Calculations on Rb2PaF6 (P4_2/mnm, No. 136) with r2SCAN meta-GGA yield a site moments (Pa) of 0.79 μB.
Calculations on Cu6OF11 (Amm2, No. 38) with r2SCAN meta-GGA yield a site moments (O) of 0.14 μB.
Calculations on ZrNb2Fe9 (R-3m) with r2SCAN meta-GGA yield a site moments (Zr) of -0.51 μB and a site moments (Nb) of -0.70 μB.
With r2SCAN meta-GGA, we obtain for Ag4HfF10 (I4/m) a site moments (Ag) of 0.34 μB.
With r2SCAN meta-GGA, we obtain for Sr2ZnReO6 (P2_1/c, No. 14) a site moments (Re) of 0.42 μB.
With r2SCAN+U, we obtain for Li2Mg3MnO6 (C2/m, No. 12) a site moments (Mn) of 2.68 μB.
Calculations on Sc12Co6Ag (Im-3, No. 204) with r2SCAN meta-GGA yield a site moments (Sc) of 0.17 μB, a site moments (Co) of -0.72 μB and a site moments (Ag) of 0.14 μB.
With r2SCAN meta-GGA, we obtain for LiCeHf2N4 (Cmcm, No. 63) a site moments (Ce) of 0.70 μB.
Calculations on NaPuW2O8 (I-4) with r2SCAN meta-GGA yield a site moments (Pu) of 4.46 μB.
With r2SCAN meta-GGA, we obtain for V3Co20B6 (Fm-3m) a site moments (B) of -0.08 μB.
With r2SCAN meta-GGA, we obtain for LaMnCuSi2 (I-4m2) a site moments (La) of 0.06 μB, a site moments (Mn) of 3.56 μB, a site moments (Cu) of 0.05 μB and a site moments (Si) of -0.05 μB.
Calculations on TlCuPuSe3 (Cmcm, No. 63) with r2SCAN+rVV10 yield a site moments (Cu) of -0.12 μB and a site moments (Pu) of 4.28 μB.
Calculations on LaYSn (I4/mmm, No. 139) with r2SCAN meta-GGA yield a site moments (La) of 0.26 μB, a site moments (Y) of 0.23 μB and a site moments (Sn) of -0.06 μB.
With r2SCAN meta-GGA, we obtain for CeAu2Cd (Fm-3m, No. 225) a site moments (Ce) of 0.98 μB.
Calculations on C18H26CuN4O8S2 (P-1, No. 2) with r2SCAN+rVV10 yield a site moments (Cu) of 0.64 μB.
Calculations on RbCoIrCl6 (C2, No. 5) with r2SCAN+U+rVV10 yield a site moments (Co) of 2.67 μB.
With r2SCAN meta-GGA, we obtain for YNbNi10 (Pmmm, No. 47) a site moments (Y) of -0.05 μB and a site moments (Nb) of -0.12 μB.
With r2SCAN meta-GGA, we obtain for CrMn2Ni (P4/mmm, No. 123) a site moments (Cr) of -2.77 μB, a site moments (Mn) of 3.67 μB and a site moments (Ni) of 0.92 μB.
With r2SCAN meta-GGA, we obtain for GdMn4Al8 (I4/mmm, No. 139) a site moments (Gd) of -7.23 μB and a site moments (Mn) of 2.92 μB.
With r2SCAN+U, we obtain for V(SeO3)2 (P21/c) a site moments (V) of 0.81 μB.
With r2SCAN+rVV10, we obtain for Rb3GdI4Br2 (C2) a site moments (Gd) of 6.98 μB.
With r2SCAN meta-GGA, we obtain for Sr12Pd6In (Im-3, No. 204) a site moments (Sr) of 0.03 μB, a site moments (Pd) of 0.04 μB and a site moments (In) of 0.18 μB.
With r2SCAN meta-GGA, we obtain for MoFe4 (I4/m, No. 87) a site moments (Mo) of -0.64 μB and a site moments (Fe) of 2.58 μB.
Calculations on CsV3Br12 (R3c, No. 161) with r2SCAN+U+rVV10 yield a site moments (V) of 1.32 μB.